Task: estimate the PBEsol result for rhombohedral beryllium magnesium telluride (BeMg$_6$Te$_7$) in R3, No. 146.
Answer: density 3.954 g/cc, mean nearest-neighbour (NN) spacing 2.660 angstrom, unit-cell parameter a 11.80 angstrom, lattice constant c 10.95 angstrom and average distance from the Mg site to its 4 nearest neighbors 2.785 angstrom

Q: What does r2SCAN give for Ta4TiC5 in R-3m?
A: The DOS near E$_F$ (about ±0.2 eV) is 0.276 states/eV per atom.

Task: estimate the ωB97X result for monoclinic C$_{22}$I$_{14}$ in C2/m, No. 12.
Answer: theoretical energy band gap 6.41 eV

Q: What does r²SCAN+D3(BJ) give for monoclinic S$_2$I in C2/m, No. 12?
A: The cell volume per atom is 27.3 Å^3/atom.

Task: estimate the mBJ result for tetragonal silver aluminum indium selenide (AgAl$_3$In$_2$Se$_8$) in P$\bar{4}$, No. 81.
Answer: average electron effective mass 0.27 m_e

Q: What does HSE06 give for tetragonal LiCaSeF in P4/nmm, No. 129?
A: The ΔE$_f$ is -2.58 eV/atom.

Q: What does rVV10 give for C3H3IN2O3 in P21/m (remark: without LO-TO splitting)?
A: The highest Γ-point phonon frequency is 3107 1/cm.

Task: estimate the PBEsol result for trigonal CoAu$_2$In$_2$ intermetallic in P3m1, No. 156.
Answer: polycrystalline transverse sound velocity 1.566 km s⁻¹ and Debye temperature from elastic constants 198.7 K

Q: What does HSE06 give for Ag2SrSnSe4 in I-42m (remark: doubtful)?
A: The theoretical energy band gap is 0.35 eV.

Task: estimate the PET-MAD-S 1.6+D3(BJ) (machine-learned potential) result for C6H22Br4N2Sn in P-1 (at 2 GPa).
Answer: lowest Γ-point phonon frequency excluding acoustic modes (imaginary reported as negative) 47.41 1/cm

Task: estimate the r2SCAN result for tetragonal calcium manganese oxide (CaMnO$_2$) in P4/mmm, No. 123 (+−+− spin arrangement).
Answer: magnetization M 0.00 μ_B/atom

In experiments on Li3PO4 (Pmn21), the refractive index is 1.557 (lithiophosphate, at 589 nm, middle principal value).
Task: estimate the PBEsol result for beta-Li$_3$PO$_4$.
Answer: lowest Γ-point phonon frequency excluding acoustic modes (imaginary reported as negative) 156.4 1/cm, ⟨ε$_∞$⟩ 2.574 and n$_∞$ (orientational average) 1.604

Q: What does PBEsol give for tetragonal ruthenium cobalt silicide (Ru$_6$CoSi$_7$) in P4/mmm, No. 123?
A: The DOS near E$_F$ (about ±0.4 eV) is 0.251 states/eV per atom, the Hill shear modulus is 106.5 GPa, the Young's modulus E in the Hill approximation is 282.4 GPa, the stiffness matrix element C11 is 501.2 GPa, the stiffness matrix element C12 is 159.5 GPa and the stiffness matrix element C13 is 149.1 GPa.

Q: What does HSE06 give for K2NaYCl6 in R-3?
A: The unit-cell parameter a is 7.517 angstrom, the lattice constant c is 18.20 angstrom, the density is 2.253 g/cc, the mean nearest-neighbour (NN) spacing is 2.753 angstrom, the smallest first-neighbour distance of sodium is 2.814 angstrom and the largest Na–ligand distance in the first coordination shell is 2.814 angstrom.

Q: What does HSE06 give for tetragonal strontium nickel oxide (Sr$_2$NiO$_4$) in I4/mmm, No. 139 (AFM stacking of FM (101) layers)?
A: The theoretical energy band gap is 0.00 eV.

Q: What does rVV10 give for W3VS6Te2 in Imm2?
A: The ΔE$_f$ is -0.67 eV/atom.

Q: What does r²SCAN+D3(BJ) give for triclinic C$_{52}$H$_{46}$Se$_4$ in P$\bar{1}$, No. 2 (remark: doubtful)?
A: The average electron effective mass is 8.03 m_e.

Task: estimate the rMS-RPBEl result for triclinic C$_6$H$_8$Al$_2$O$_4$ in P$\bar{1}$, No. 2 (uniaxial [001] strain of +2%, laterally clamped).
Answer: average electron effective mass 0.86 m_e

Task: estimate the GW (G₀W₀@r²SCAN) result for monoclinic CdRb$_2$GeSe$_4$ in C2, No. 5.
Answer: theoretical energy band gap 2.19 eV

Q: What does LDA give for monoclinic Fe$_2$CoPd$_3$ intermetallic in P2/m, No. 10?
A: The magnetization M is 1.43 μ_B/atom.

Task: estimate the r2SCAN result for orthorhombic Ag$_4$NiMgSi$_2$S$_8$ in Amm2, No. 38.
Answer: ΔE$_f$ -0.60 eV/atom

Q: What does r2SCAN give for Zr4RhCo in I422?
A: The DOS near E$_F$ (about ±0.2 eV) is 1.181 states/eV per atom.

Q: What does PET-OMAD-S (machine-learned potential) give for trigonal zinc oxide (ZnO) in P3m1, No. 156 (ε$_{biax}$ = +3.6% in the (0001) plane)?
A: The E(ε) − E(0) is 20.55 meV/atom and the half-trace of the in-plane stress tensor (compression negative) is 7.535 GPa.

Q: What does r2SCAN give for rhombohedral Al$_3$In$_4$As$_4$P$_3$ in R3m, No. 160 (under 6 GPa pressure)?
A: The unit-cell parameter a is 4.020 angstrom, the lattice constant c is 69.30 angstrom, the density is 4.790 g/cc, the mean nearest-neighbour (NN) spacing is 2.439 angstrom, the smallest first-neighbour distance of phosphorus is 2.307 angstrom and the largest P–ligand distance in the first coordination shell is 2.510 angstrom.